First-principles data

InBP2 in P3m1; DFT (PBEsol); energy of formation 0.14 eV per atom